mBEEF predicts that the (11-20) SrMg₂P₂ surface [P-3m1] (thickness t = 8.6 Å) (remark: doubtful: it includes the strain energy of another functional's geometry) has a surface energy of 0.91 J/m². HSE06 predicts that the (11-20) KLiHgF₆ surface [P312] (thickness t = 8.1 Å) (remark: doubtful: it includes the strain energy of another functional's geometry) has a surface energy of -0.07 J/m². r²SCAN predicts that the (10-11) Sc₄HfN₄ surface [R-3m] (thickness t = 8.2 Å) has a surface energy of 2.37 J/m². HSE06 predicts that the (11-20) AlB₃P₂As₂ surface [P3m1] (thickness t = 8.4 Å) (remark: doubtful: it includes the strain energy of another functional's geometry) has a surface energy of 0.58 J/m². HSE06 predicts that the (010) surface of La2CoPtGe4 [Amm2] (10.7 Å film) (remark: doubtful: it includes the strain energy of another functional's geometry) has a surface energy of 1.35 J/m². GGA-PBEsol predicts that the (11-20) Cu₂Al₃ surface [P-3m1] (thickness t = 6.1 Å) has a surface energy of 1.16 J/m². GGA-PBEsol predicts that the (110) CaAgGa₄ surface [C2/m] (thickness t = 5.1 Å) has a surface energy of 0.76 J/m². GGA-PBEsol gives the (001) surface of Mg4La3 [I4/mmm] (16.5 Å film) a surface energy of 0.96 J/m². vdW-DF-C09 gives the (100) Au₂Ag surface [Pnma] (thickness t = 5.8 Å) a surface energy of 1.64 J/m². PET-OMat-S (machine-learned potential) predicts that the (311) L1₂-ordered Pt₃Ag surface (thickness t = 5.9 Å) has a surface energy of 1.60 J/m². r²SCAN predicts that the (101) magnesium indium selenide surface [I-42m] (thickness t = 5.2 Å) has a surface energy of 0.36 J/m². r²SCAN gives the (110) surface of triclinic CuWO4 [P-1] (3.4 Å film) (remark: not the ground state) a surface energy of 0.47 J/m². PET-MAD-S 1.6 (machine-learned potential) predicts that the (10-10) Sc₆RuGe₂ surface [P-62m] (thickness t = 6.2 Å) has a surface energy of 1.31 J/m². PET-OMat-S (machine-learned potential) gives the (101) surface of HfTi2Si2 [P4/mbm] (9.0 Å film) a surface energy of 2.26 J/m². r²SCAN predicts that the (11-20) LaAu₄AgGa₂ surface [R-3m] (thickness t = 4.4 Å) has a surface energy of 0.84 J/m². HSE06 predicts that the (110) HfCu₂In surface [Fm-3m] (thickness t = 4.5 Å) (remark: doubtful: it includes the strain energy of another functional's geometry) has a surface energy of 1.41 J/m².